Computed values

According to r2SCAN+rVV10, the reaction C4H12NSi* + H2O → C4H13NOSi + H* at a full inhibitor layer of bis(dimethylamino)dimethylsilane (bound by SiMe2(NMe2)2 + H* → SiC4H12N* + C2H7N; 2.1 per nm²) on OH-terminated amorphous SiO2 (4.1 OH nm⁻²) (slab cell with a surface area of 1.45 nm²) (remark: one patch of a glass that a learned potential made; the slab has a lower form) has a net Bader charge of the reacting Si atom at the TS of 3.08 e and a net Bader charge of the reacting H atom at the TS of 0.65 e.